Ti-Co-Cu compound Ti2Co2Cu (space group P4/mbm, tetragonal), (1 0 0) surface, 6.7 Å film | r2SCAN+rVV10 | E_surf 2.65 J m⁻²
ZrNbCAs (space group P-3m1, trigonal), (11-20) surface, 8.4 Å film | HSE (remark: doubtful: it includes the strain energy of another functional's geometry) | E_surf 2.36 J m⁻²
PdAg2 (space group I4/mmm), (001) surface, 11.8 Å film | GGA-PBEsol | E_surf 1.17 J m⁻²
palladium selenide (Pd5Se4) (space group P21/c, monoclinic), (0 1 0) surface, 4.6 Å film | PET-OMAD-S (machine-learned potential) | E_surf 0.78 J m⁻²
LaInAl (space group P-6m2), (11-20) surface, 9.5 Å film | PET-OMat-S (machine-learned potential) | E_surf 0.87 J m⁻²
PdCu3Ga3 (space group P63/m), (0001) surface, 4.2 Å film | GGA-PBEsol | E_surf 1.14 J m⁻²
molybdenum carbide (Mo2C) (space group P-31m, trigonal), (10-10) surface, 4.5 Å film | GGA-PBEsol | E_surf 3.43 J m⁻²
Zr4TiN5 (space group I4/m), (110) surface, 15.1 Å film | r2SCAN+SOC (remark: doubtful: it includes the strain energy of another functional's geometry) | E_surf 2.33 J m⁻²
Ag-Cu compound Ag2Cu5 (space group I4/mmm, tetragonal), (1 0 0) surface, 4.1 Å film | BLYP (remark: doubtful: it includes the strain energy of another functional's geometry) | E_surf 1.05 J m⁻²
potassium nitride (KN3) (space group R-3m, rhombohedral), (11-20) surface, 10.3 Å film | PET-OMat-S (machine-learned potential) | E_surf 0.17 J m⁻²
Ag-Al compound AgAl5 (space group P-3m1, trigonal), (10-10) surface, 7.4 Å film | mBEEF (remark: doubtful: it includes the strain energy of another functional's geometry) | E_surf 0.84 J m⁻²
NaCdPS4 (space group I-4, tetragonal), (1 0 0) surface, 9.6 Å film | r²SCAN (remark: doubtful: it includes the strain energy of another functional's geometry) | E_surf 0.23 J m⁻²